Simulation summary

Zn-Hf co-doped wurtzite AlN with 16.7% Zn and 16.7% Hf on the cation sites, biaxially strained (+2%) (0001) film, single Al₃₂Zn₈Hf₈N₄₈ SQS, coherent polarization reversal through the layered hexagonal phase / r2SCAN+rVV10 / volume per cation site (at the transition state): 20.92 Å³ / c/a ratio (at the transition state): 1.372 / calculated band gap (at the transition state): 1.14 eV
rock salt AlN with Be on 25% of the cation sites and Zr on 25% of the cation sites, stress-free, one quasi-random Al24Be12Zr12N48 cell / r2SCAN (remark: not checked against measurements) / lattice constant a: 4.250 Å
low-cristobalite SiO₂ (101) facet terminated by single silanols at 4.9/nm², Cl atom (bonded to 2 Al) of intact adsorbed [AlMe2Cl]2, adsorbate coverage of 0.61 per nm² / PBEsol ΔSCF on r2SCAN+rVV10 geometries (remark: its lab check passed, but had no case like this; partly dissociated, with a bond stretched by over 18%) / core-level Cl 2p3/2 binding energy (from the vacuum level of the adsorbate-free surface, calibrated to one measured line): 205.23 eV
cuprite (cuprous oxide), Zn replacing Cu neighboring the O vacancy, charge state -1 / r2SCAN / Bader charge of Cu (mean over 2 atoms 3.3 Å from the defect's centre): 0.56 e / Bader charge of O (one atom 3.5 Å from the defect's centre): -1.10 e / Bader charge of O (one atom 3.6 Å from the defect's centre): -1.11 e / Bader charge of O (one atom 3.7 Å from the defect's centre): -1.11 e / Bader charge of Cu (one atom 3.8 Å from the defect's centre): 0.53 e / Bader charge of Cu (mean over 2 atoms 3.9 Å from the defect's centre): 0.53 e
IPA adsorbed on bare Al(111), molecular adsorption, coverage 0.91 nm⁻² / rev-vdW-DF2 (remark: the same calculation in r2SCAN+rVV10 missed its lab check) / adsorption energy (negative if bound): -0.64 eV
ZB gallium arsenide, Cu replacing Ga neighboring O replacing As, trigonal C_3v center, charge q = -1 / PBEsol at r2SCAN's lattice / mean distance from O to 3 Ga neighbours (for the defect's O, 64-site cell, one k-point): 2.008 Å
indium phosphide (InP) (F4̄3m), ordered Sb-for-P substitution (1 per 8 P sites), cell formula In₈P₇Sb, SG F4̄3m, charge 0, shear plane (111), shear direction [112̄], other σij = 0 / r2SCAN (remark: on a k-mesh that may miss the band edges) / calculated band gap (from the highest filled to the lowest empty level, so zero if the guest adds carriers, at 33.2% shear strain): 0.00 eV / calculated band gap (from the highest filled to the lowest empty level, so zero if the guest adds carriers, at 35% shear strain): 0.00 eV
disilicon dinitride oxide (Si₂N₂O), Si knock-on, sinoite-type, c < b < a setting, N_3O_1 site, 200-atom supercell, 0 K, PKA directed ~3° from a back-bond direction pointing away from that neighbour, 68° from a nearest-neighbour bond direction, 81° to the c axis, impact parameter 1.6 Å to the N atom 0.7 Å ahead / r2SCAN molecular dynamics / greatest kinetic energy of any other atom (after a recoil of 11.9 eV): 2.1 eV / greatest kinetic energy of any other atom (after a recoil of 14.3 eV): 2.4 eV / greatest kinetic energy of any other atom (after a recoil of 17.2 eV): 2.9 eV / greatest kinetic energy of any other atom (after a recoil of 18.8 eV): 3.0 eV / greatest kinetic energy of any other atom (after a recoil of 20.6 eV): 2.8 eV / greatest kinetic energy of any other atom (after a recoil of 22.6 eV): 2.8 eV
gas-phase conversion of WF₆ to W(PH₂)F₅ via protonolysis by PH₃ with release of HF / transition-state theory with Eckart tunneling on PW6B95-D3(BJ)//ωB97X-D3(BJ) (remark: the same calculation in ωB97M-V missed its lab check on rates) / log10 of the rate constant in cm³ molecule⁻¹ s⁻¹ (100 °C, high-pressure limit): -36.0 / log10 of the rate constant in cm³ molecule⁻¹ s⁻¹ (200 °C, high-pressure limit): -31.2 / log10 of the rate constant in cm³ molecule⁻¹ s⁻¹ (300 °C, high-pressure limit): -28.0 / log10 of the rate constant in cm³ molecule⁻¹ s⁻¹ (400 °C, high-pressure limit): -25.7
amorphous In-Zn oxide (In:Zn = 1:5), O atom (of a hydroxyl; neighbours Zn at 1.97 Å (which has 4 O), Zn at 2.09 Å (4 O), Zn at 2.22 Å (5 O); H at 0.993 Å; 0.99 Å from the defect) at interstitial H (charge +1; as a hydroxyl; nearest metals Zn at 2.3 Å, Zn at 2.4 Å, Zn at 2.5 Å, Zn at 2.5 Å and Zn at 2.8 Å) / LAK with a full core hole on r2SCAN geometries (remark: such values missed their lab check; a learned potential made the glass) / shift of the onset of the O K-edge absorption (relative to the same atom without the defect): 1.48 eV / shift of the centroid of the O K-edge absorption (relative to the same atom without the defect): 0.89 eV
excess nitrogen atom in a-Ru₇₂B₂₈, for 50% equilibrium filling of the most stable site under ideal N₂ gas, averaged over the simulated samples / RPBE on rescaled r2SCAN geometries (remark: not checked against measurements; a most stable site has a host atom moved to another place, and a lower one may have been missed; a learned potential made the glass) / log10 of the gas pressure in bar (25 °C): 33.1 / log10 of the gas pressure in bar (100 °C): 28.3 / log10 of the gas pressure in bar (400 °C): 19.8
F/Cu(100) with 23.7 F atoms nm⁻² adsorbed on the originally clean surface, reaction F(g) → F(surface), 1.01 nm^2 surface supercell / rev-vdW-DF2//r2SCAN+rVV10 (remark: r2SCAN+rVV10 missed its lab check; a rebuilt layer, which a real surface needn't reach) / mean reaction energy (from zero up to this coverage): -3.69 eV
Ga₂SSe₂ quintuple layer of α-In₂Se₃ type (Se-Ga-S-Ga-Se from the top), in a form with both metals fourfold, on the polar form's lattice / r2SCAN+rVV10 (remark: not checked against measurements) / energy relative to the polar form: 20.71 meV per 5-atom cell
a Ga vacancy near the interface of pseudomorphic Al0.5Ga0.5N on GaN(0001), 1.6 Å into the Al0.5Ga0.5N from interface 1, the Ga face, (0001), of GaN against Al0.5Ga0.5N, at a site bonded to 4 N / HISS (remark: one site in one model; a metastable level in HSE06; the defect moves or rebonds away from this site; the same calculation in HSE06 missed its lab check) / transition level above valence band of GaN (+3/+2): 1.28 eV
amorphous oxide of Ga and Zn in the atomic ratio 1:2, Zn atom (bonded to 4 O; 3.72 Å from the defect) (the lower in coupling of 2 such) at interstitial H (charge -1; as a hydroxyl; nearest metals Ga at 2.3 Å, Ga at 2.5 Å, Ga at 2.5 Å, Zn at 3.0 Å and Zn at 3.5 Å) / r2SCAN (remark: such values missed their lab check; a learned potential made the glass; metals trap two of the electrons, and in HSE06 such forms are almost never as stable as charge +1) / quadrupole coupling C_Q of ⁶⁷Zn: -10.6 MHz / field-gradient asymmetry η: 0.63
bulk diffusion of Ag in Rh / RPBE (remark: the same calculation in r2SCAN missed its lab check) / activation energy including any defect formation: 3.20 eV
vapor-phase conversion of IrH(PF₃)₃ into IrH(SiH₃)₂(PF₃)₃ via Si₂H₆ oxidative addition / PW6B95-D3(BJ)//ωB97X-D3(BJ) (remark: the same calculation in ωB97M-V missed its lab check on activation energies) / activation enthalpy at 298 K (from separated reactants, singlet path): -11.9 kJ/mol
clean (110) surface of molybdenum, one impact of a neutral 50 eV Ar atom, polar angle of incidence 75°, impact parameters of 1.79 Å and 1.24 Å with respect to two first-layer Mo atoms, surface temperature 0 K / r2SCAN molecular dynamics (remark: one trajectory, not a mean) / greatest depth of the Ar (below the host's highest atom, negative above it): -1.84 Å / closest approach of the projectile to any Mo atom: 2.01 Å / greatest recoil energy of any of the slab's Mo atoms: 0.45 eV
an O vacancy with added N near the interface of amorphous ZrO2 on amorphous SiO2, 0.3 Å into the amorphous ZrO2 from interface 1 / r2SCAN (remark: one site in one model; not checked against measurements) / binding energy (positive if bound) relative to a free N atom (charge +1 before and after): 4.12 eV / binding energy (positive if bound) relative to a free N atom (charge 0 before and after): 5.05 eV / binding energy (positive if bound) relative to a free N atom (Fermi level at the CBM of amorphous ZrO2): 8.07 eV
V_Ge near the SiO₂/Ge(001) interface, site coordinated to 4 Ge in the Ge layer, 4.9 Å from interface 1, Fermi level at the top of the Ge valence band, with respect to elemental Ge / HISS (remark: one site in one model; not converged with the cell's size; not checked against measurements) / formation energy (charge +1): 3.83 eV / formation energy (charge 0): 3.73 eV / formation energy (charge -1): 3.91 eV / formation energy (charge -2): 4.54 eV / formation energy (charge -3): 5.38 eV
TaCl₅* dissociation into TaCl₄* and Cl* on Al-terminated Al₃Ta(110) with 4.3 preadsorbed I atoms per nm², cell cross-section 1.4 nm^2 / rev-vdW-DF2 (remark: this method missed its lab check on clean surfaces' barriers; it binds differently on the clean surface) / energy of the transition state less that on the clean surface, both relative to the gas: 1.82 eV
tetragonal SrTiO₃(001) in a reconstructed, hydroxylated SrO-terminated form with OH shared between two Sr and lattice OH, after F substitution of 6.6 OH nm⁻², reaction OH(surface) + 1/2 F2(g) → F(surface) + 1/2 O2(g) + 1/2 H2(g), 1.21 nm^2 surface supercell / rev-vdW-DF2//r2SCAN+rVV10 (remark: not checked against measurements) / mean reaction energy (from zero up to this coverage): -0.88 eV
HfO2 (Pca21), La on Hf's site next to interstitial H, charge -2, C1 symmetry, local vibrational mode: the highest of 3 / RPBE at r2SCAN's lattice / harmonic wavenumber: 1479 cm-1
[Mg(C₆H₆O₇)(H₂O)₃] species in an aqueous medium, octahedral, singlet, ligand bound by 1 alcohol OH and 2 carboxyl O, protonated at carboxyl O and coordinated alcohol O; ligand, in any protonation state: citrate / ωB97M-V/SMD//B3LYP-D4 with 12 explicit outer waters / total intrinsic atomic orbital charge on the outer waters: 0.10 e
reaction Sc(Me-amd)Cp2* → Sc(cyclo[CCHCHCHCH])(Me-amd)(Cp)* + H* on Al/Sc-terminated Al3Sc(111) precovered with 2.0 (Cp) per nm², 2.03 nm² cell, Me-amd: N,N'-dimethylacetamidinate / harmonic transition-state theory on r2SCAN+rVV10//rev-vdW-DF2 (remark: the same calculation in rev-vdW-DF2 missed its lab check on clean surfaces' barriers; any barrier to entering the layer is left out; may be too fast, as any rise to the separated fragments isn't counted) / log10 of the reaction probability per collision from the gas (300 °C, if the layer doesn't block it): -8.5
amorphous multicomponent oxide with In, Ga and Zn cations in a mole ratio of 2:1:3, O atom (bonded to 3 In; to 3 In and 1 Zn without the defect; 3.37 Å from the defect) at an O vacancy with one H 3.6 Å away (charge -1; as H on metal; the missing O was bonded to 1 In, 2 Ga and 1 Zn; the metals nearest to the vacant site are Ga at 1.3 Å, In at 1.7 Å, Zn at 2.7 Å, Ga at 3.1 Å and Zn at 3.3 Å) / r2SCAN (remark: such values missed their lab check; a learned potential made the glass; metals trap two of the electrons, and in HSE06 such forms are almost never as stable as charge +1) / quadrupole coupling C_Q of ¹⁷O: 3.33 MHz / field-gradient asymmetry η: 0.11
near-interface Ga dangling bond backed by three N, SiO₂ on the polar faces of Al₀.₂₅Ga₀.₇₅N, 0.6 Å into the Al0.25Ga0.75N from interface 1, the metal face, (0001), of Al0.25Ga0.75N against SiO2, total charge 0, reaction: among the atoms of Ga-Cl + H2O, a step that breaks Al-Cl and forms Al-O / r2SCAN+rVV10 (remark: one path at one site in one model; may include a change elsewhere in the stack; the reactants have a lower arrangement; not checked against measurements) / reaction energy (final less initial state): -1.48 eV
nickel (Ni) (Fm3̄m), unsupported (111) film with a thickness of 0.2 nm, made, number of atomic layers N = 1 / PBEsol (remark: not checked against measurements) / excess energy over the bulk crystal (0 K): 1.497 eV/atom / excess energy per nominal surface area (0 K): 2.31 J/m²
reaction IrCp(CO)2* → Ir(cyclo[CCHCHCHCH])(CO)2* + H* on Ir(211) precovered with 1.6 (Cp) per nm², cell cross-section 1.82 nm^2 / r2SCAN+rVV10//rev-vdW-DF2 (remark: the same calculation in rev-vdW-DF2 missed its lab check on clean surfaces' barriers) / activation barrier from the adsorbed reactant: 0.46 eV / energy of the transition state relative to the gas-phase reactant: -4.70 eV / energy of the transition state less that on the clean surface, both relative to the gas: 0.11 eV
hexagonal lanthanum oxide, Sb replacing La, net spin moment: 0 μB for charge +2, 1 μB for charge +1, metastable defect configuration for charge +1 / HISS (remark: one charge is never the lowest (negative U); one vibration describes it poorly; such barriers missed their lab check, and real ones can be far lower) / classical capture barrier from the configuration-coordinate curves (electron capture at charge +2): 0.01 eV / Marcus capture barrier (electron capture at charge +2): 0.02 eV
gas-phase conversion of PtF₆ to PtClF₅ via protonolysis by HCl with release of HF / transition-state theory with Eckart tunneling on CCSD(T)//ωB97X-D3(BJ) (remark: the same calculation in ωB97M-V missed its lab check on rates; a large T1 diagnostic; overstated, as the saddle lies below the reactants; strong spin-orbit coupling is left out; its basis overbinds saddles with such heavy atoms, so the barrier is probably too low) / log10 of the rate constant in cm³ molecule⁻¹ s⁻¹ (100 °C, high-pressure limit): -13.3 / log10 of the rate constant in cm³ molecule⁻¹ s⁻¹ (200 °C, high-pressure limit): -12.8 / log10 of the rate constant in cm³ molecule⁻¹ s⁻¹ (300 °C, high-pressure limit): -12.4 / log10 of the rate constant in cm³ molecule⁻¹ s⁻¹ (400 °C, high-pressure limit): -12.2
reaction Ru(PhEt)(chd)* → Ru(cyclo[CH2CHCHCHCHCH])(PhEt)* + H* on Ru(10-15) precovered with 5.9 NH per nm², 1.69 nm² cell, PhEt: ethylbenzene, chd: 1,3-cyclohexadiene / RPBE//rev-vdW-DF2 (remark: a bond is so stretched that an adsorbate may be little more than its pieces; the layer rearranges into a higher form than its reference, and a lower one may exist; an adsorbate's ring lies on the surface, and has nearly left its metal; it may split as it lands; the barrier may be far too high, as the path may not begin at the reactant's lowest pose; the search may have missed a lower arrangement of the layer; the barrier may be too low, as DFT didn't follow the whole path; the reactant is unbound in this method, so this means little) / activation barrier from the adsorbed reactant: 0.83 eV